Computed values

## V_O defect in the interface region of a-SiO$_2$ on a-InGaZnO$_4$, 1.3 angstroms inside the InGaZnO$_4$ (amorphous) from interface 1
DFT-r2SCAN results
remark: one site in one model; shallow levels aren't counted; a lower structure may be missing
Fermi-level-independent charge state in the band gap of amorphous InGaZnO$_4$: 2 e

## V_O with added H near the a-Al$_2$O$_3$/a-InGaZnO$_4$ interface, 1.6 angstroms inside the InGaZnO$_4$ (amorphous) from interface 2
DFT-r2SCAN results
remark: one site in one model; shallow levels aren't counted; the passivant doesn't stay bonded at the defect; includes a wider rearrangement of the stack; its depth differs with its charge
Fermi-level-independent charge state in the band gap of amorphous InGaZnO$_4$: 3 e